Simulation summary

compound, symmetry, theory, remark, heat of formation [eV per atom], lab value
NiPt2Hf, "I4/mmm, no. 139", PBEsol, -, -0.9, -
Sn4Si7C, "P3m1, no. 156", LDA, doubtful: it includes the strain energy of another functional's geometry, 0.4, -
TaCsI3, "P6_3/mmc, no. 194", PET-MAD-S 1.6 (machine-learned potential), -, -0.9, -
Al3PtNi4, "P4/mmm, no. 123", HSE06, doubtful: it includes the strain energy of another functional's geometry, -0.7, -
84R-SiC, -, PET-OMat-S+D3(BJ) (machine-learned potential), -, -0.3, "SiC (phase not stated): formation enthalpy -65.3 kJ/mol, or -0.338 eV/atom (298 K, marked uncertain)"
Zn2Nb3, "I4/mmm, no. 139", r²SCAN+SOC, -, 0.0, -
Cu5InF8, R-3m, SCAN, doubtful: it includes the strain energy of another functional's geometry, -1.5, -
InP3N4, "Cm, no. 8", SevenNet-0 (machine-learned potential), doubtful: it relaxed to a cell whose proportions differ from the given one's by over 8%, 0.0, -